Computed values

low-cristobalite SiO2(101) (single-silanol coverage: 4.9 nm⁻²), band of the antisymmetric C-H stretch of CH2 bonded to C and Si (mixed with the antisymmetric C-H stretch of CH2 bonded to two C; one mode per cell) at the reacting site after the step O-H* + Si(nPr)(OMe)3 → O-Si(nPr)(OMe)2* + MeOH, 1.6 nm² surface cell by rev-vdW-DF2 (remark: not checked against measurements; the product may have lower forms) → per-cell infrared absorption intensity for light polarized normal to the surface 0.0 km/mol
clean W(110) surface, reaction SiMe2(C2H4CF3)(NMe2) → SiC6H13NF3* + CH3* (SiMe2(C2H4CF3)(NMe2) = (dimethylamino)dimethyl(3,3,3-trifluoropropyl)silane), supercell area 1.13 nm², p_gas = 10 Pa by transition-state theory on r²SCAN+rVV10 (remark: this method missed its lab check on sticking probabilities; with estimated vibrations) → log10 A (s⁻¹), reaction from the adsorbed state, 250 °C 12.3, log10 k_fwd (k_fwd in s⁻¹, adsorbed reactant) at 250 °C 5.2
bare m-ZrO2(-111) with adsorbed H2O, non-dissociative adsorption, θ = 0.75 nm⁻² by r²SCAN+rVV10 (remark: at best metastable, as a reacted form is lower in r2SCAN+rVV10) → Q_Bader(adsorbate), net 0.00 e, shift in the local vacuum level above the surface upon adsorption -0.18 eV
gaseous Ir(SiH3), name: (silyl)iridium by ωB97M-V//ωB97X-D3(BJ) → ground-state 2S + 1 value 3
tetragonal Pt2Si, cell and coordinates from the r²SCAN meta-GGA by LAK → ρλ along the a axis at constant λ 17.1 ×10⁻¹⁶ Ω m², c-axis ρ₀λ figure of merit in the constant-mean-free-path approximation 6.31 ×10⁻¹⁶ Ω m², product of bulk resistivity and electron mean free path ρ_0λ (constant λ, conductivity averaged over directions) 10.9 ×10⁻¹⁶ Ω m²
aqueous [VOF5]³⁻ ion, octahedrally coordinated, doublet spin state by B3LYP-D4/C-PCM with no outer waters → ZPE correction 29.3 kJ/mol, V coordination number 6
half-monolayer (2×1) phase of O in triply coordinated sites on Mo(110), surface Mo atom (bonded to O and 10 Mo, and to In of the adsorbate; 1.1 Å below the adsorbate-free surface's top heavy atom) beside reacted InMe3 (split into CH3In (on Mo) and 2 × CH3 (on Mo)), surface concentration Γ = 0.89 nm⁻² by RPBE ΔSCF on r²SCAN+rVV10 geometries (remark: its lab check passed, but had no case like this; other products may be lower) → E_B(Mo 3d5/2) (E_F = 0, calibrated to one experimental line) 227.99 eV, E_B(Mo 3d5/2) − E_B(substrate Mo 3d5/2) 0.10 eV
Si, Ga(Si)-In(Si) complex, charge -1, spin 1/2, about C3v symmetry, nucleus: Si with 4 Si at 2.35 to 2.36 Å, 5.78 Å from the atom with the most spin, mean of 3 alike by r²SCAN on HSE06 geometries → Voronoi atomic spin population ρ 0.016 electrons
gas-phase reaction WF3Cl3 → WF3Cl2 + Cl by ωB97M-V//PBE0-D3(BJ) in PySCF → enthalpy of bond dissociation at 298 K 241.5 kJ/mol
clean (010) surface of β-Ga2O3, F atom (in C5HF6O2; bonded to C; F-C 1.35 Å; one of 3 alike) of reacted hexafluoroacetylacetone (enol) (split into C5HF6O2 (on Ga and O) and H (on O)), surface concentration Γ = 0.73 nm⁻² by HSE06 ΔSCF on r²SCAN+rVV10 geometries (remark: not checked against measurements; the surface is metastable, as it has a lower form; other products may be lower) → ΔE_B(F 1s) vs. Hhfac(g) (F bound to C, 1.35 Å from its heavy neighbor) -1.16 eV
pair of neutral Zr and Bi atoms in vacuum, lowest state found, E(AB) − E(A) − E(B) by scalar-relativistic MP2 (remark: not checked against measurements; lacks spin-orbit coupling, which matters here; less sure, as one determinant describes the pair poorly) → interatomic potential energy U(r) at r = 1.8 Å 11.75 eV, interatomic potential energy U(r) at r = 2.2 Å 0.287 eV
O-doped (20-21)[1-210] symmetric tilt grain boundary in hcp Ru, solute in interstitial positions, 1.39 per nm² of boundary area by r²SCAN + Landauer transport (remark: this method missed its lab check on pure metals' clean boundaries; may not be converged) → increase in resistance-area product over the clean boundary 0.058 fΩ m², RA product 0.524 fΩ m², 1 − T̄ (T̄ = mean electron transmission probability) 44.1 %, specific Landauer conductance (per unit area) 0.8401 ×10¹⁵ S/m²
Si dangling bond (backed by three Si) near the interface of HfO2/nitrided SiO2 on Si(001), 1.1 Å inside the Si from interface 1, where its top (001) surface meets SiO2 by HSE06 (remark: one site in one model; shallow levels aren't counted) → charge state of lowest formation energy with E_F at the silicon valence band edge 1 e, most stable charge state for a Fermi level at the Si conduction-band edge -1 e
initially bare amorphous InGaZnO4 surface after substitution of 2 Cl for each of 1.7 O atoms per nm², removal of one surface atom as ZnCl2(g), 1.16 nm² supercell by HSE06//r²SCAN+rVV10 (remark: not checked against measurements; an upper bound; one patch of a glass that a learned potential made) → lowest removal energy found among the sites, with any ligands supplied by the surface 2.65 eV
gas-phase ion-pair formation e⁻ + AlHEt → AlEt⁺ + H⁻ + e⁻ by ωB97M-V//ωB97X-D3(BJ) (remark: not checked against measurements) → minimum energy thermochemically required for the reaction at 0 K 8.55 eV
Ta(HF)NF3* → TaNF3* + HF* on the N-terminated ε-TaN(10-11) surface by optB88-vdW//rev-vdW-DF2 (remark: the same calculation in rev-vdW-DF2 missed its lab check; freeing the products takes more than this barrier; only an estimate, as no saddle converged; a reactant or product has no intact minimum; further bonds break past the saddle) → activation barrier relative to the adsorbed reactant 0.02 eV
aqueous cleavage of the Si-O bond of Si(OH)3-OB(OH)3⁻ (a cluster model of borosilicate glass) by F⁻, with 3 extra explicit water molecules and 1 M etchant, via an associative route by B3LYP-D4/C-PCM (remark: this method missed its lab check; continuum solvation is poor at so high a charge) → Gibbs free energy at 25 °C of the upper point relative to the lower point (points taken from the ωB97M-V barrier) 92.0 kJ/mol
initially bare Si0.5Ge0.5(100), with buckled dimers (p(2×2)), after adsorbing 13.1 F per nm², reaction 1/2 F2(g) → F(surface), 1.23 nm² supercell by RPA@PBEsol//r²SCAN+rVV10 (remark: r2SCAN+rVV10 missed its lab check on metals; a rebuilt layer, which a real surface needn't reach; one random arrangement of the alloy) → mean energy change of the reaction on going from zero to this coverage -4.20 eV
gas-phase reaction IrH(PF3)4 → IrH(PF3)3 + PF3 by r²SCAN-D4//PBE0-D3(BJ) (remark: not checked against measurements) → enthalpy of bond dissociation at 298 K 177.3 kJ/mol
columnar-ordered In-substituted wurtzite AlN (In on 16.7% of cation sites, filled columns parallel to the c axis), no applied stress, Al40In8N48 supercell, polarization reversed uniformly by way of the layered hexagonal phase by HSE06 on r²SCAN+rVV10 geometries → calculated energy gap (at the transition state) 3.34 eV
gas-phase dissociative ionization e⁻ + InMe3(PH3) → InMe2(PH3) + CH3⁺ + 2 e⁻ by r²SCAN-D4//ωB97X-D3(BJ) (remark: not checked against measurements) → minimum energy thermochemically required for the reaction at 0 K 12.61 eV
bare RuAl (110) substrate, surface Al atom (bonded to 6 Ru and 4 Al, and to Cl of the adsorbate; level with the adsorbate-free surface's top heavy atom; one of 2 alike) beside reacted SnCl4 (split into Cl2Sn (on Ru) and 2 × Cl (on Al and Ru)), surface concentration Γ = 1.00 nm⁻² by PBEsol ΔSCF on r²SCAN+rVV10 geometries (remark: its lab check passed, but had no case like this; other products may be lower) → E_B(Al 2p3/2) − E_B(substrate Al 2p3/2) 0.68 eV
cubic BAs (F-43m) by PBEsol → B self-force constant (same in all directions) 16.6 eV/Å²
ZrO2:La,Ti (antipolar Pbca, La = 12.5% of cations, Ti = 6.25% of cations, compensating V_O = 3.12% of O sites), 0 GPa, Zr26La4Ti2O62 quasirandom supercell, single configuration by r²SCAN+rVV10 (remark: not checked against measurements) → smallest pseudocubic lattice constant 5.094 Å, intermediate pseudocubic lattice parameter 5.170 Å, longest edge of the pseudocubic cell 5.296 Å
NH3 adsorbed on Co(0001), with a full layer of H in fcc hollows, coverage 1.19 per nm², intact by r²SCAN+rVV10 → slab deformation energy 0.39 eV, adsorbate distortion energy 0.01 eV, interaction energy of the strained adsorbate and surface in the distortion/interaction analysis -0.62 eV, ΔE_c,nl on adsorption (nonlocal dispersion term) -0.15 eV, ΔE_ZPE on adsorption 0.09 eV, harmonic wavenumber of the highest-frequency adsorbate mode 3577 1/cm
anatase TiO2 supercell of 16 formula units with 1 Ti replaced by Ba and 1 O vacancy, most stable configuration found, fully relaxed cell, P1 symmetry, ideal anatase axes with a ≤ b by PBEsol (remark: not checked against measurements; the anatase cell is partly reconstructed) → lattice parameter a 3.770 Å, b lattice parameter 3.817 Å, lattice parameter c 9.706 Å, volume per f.u. 34.89 Å3, max(abs(α − 90°), abs(β − 90°), abs(γ − 90°)) 1.9 deg
O vacancy in a sandwich of amorphous Al2O3 between TaN(001) electrodes, N = 8.0×10¹³ cm⁻², a-Al2O3 site coordinated to 3 Al, 7.1 Å from the electrode's outermost plane at interface 1 by LAK (remark: one site in one model; not checked against measurements) → defect formation energy for electrons exchanged with the electrode Fermi level, with respect to O2 molecules 6.72 eV, O transfer energy from this site to the nearer interface (negative = favourable) 1.32 eV
layered hexagonal AlN alloyed with Mg and Ti (8.33% and 8.33% of the cation sublattice, respectively), flat layers imposed, epitaxially strained to the (0001) plane of the wurtzite phase at -3% biaxial strain, single Al40Mg4Ti4N48 SQS by HSE06 on r²SCAN+rVV10 geometries (remark: not checked against measurements) → ΔE vs. wurtzite film 560.3 meV per formula unit
In-Zn-O in the amorphous phase (In:Zn at. ratio 1:5), O atom (bonded to 1 In and 3 Zn; 3.53 Å from the defect) at an O vacancy holding one H (charge +1; as H on metal; the missing O was bonded to 4 Zn; nearest metals Zn at 1.8 Å, Zn at 1.8 Å, Zn at 2.4 Å, Zn at 2.9 Å and Zn at 3.1 Å) by r²SCAN (remark: such values missed their lab check; a learned potential made the glass) → nuclear quadrupole coupling constant C_Q of ¹⁷O 1.93 MHz, EFG tensor asymmetry 0.88
aqueous [Co(S2O3)(H2O)5], octahedral, quartet, ligand bound by 1 S; ligand, in any protonation state: thiosulfate by B3LYP-D4/C-PCM with no outer waters → O–H bond length of the H with the most positive partial charge 0.971 Å, ZPE correction 363.7 kJ/mol, Co coordination number 6
reaction of HF with GeF3(SiH3) in water to give GeF4 and SiH4, 1 mol dm⁻³ in pure water, undissociated forms, no explicit solvent by r²SCAN-D4/SMD//B3LYP-D4 (remark: checked against only a few measurements; the continuum hydrates HF too weakly) → ΔG at 25 °C 4.1 kJ/mol
gas-phase reaction PH2(vinyl) → PH3 + C2H2 by PBE0-D3(BJ) (remark: not checked against measurements) → enthalpy of reaction at 298 K 172.1 kJ/mol, ΔS_rxn at 298 K and 1 bar 129 J/(mol K)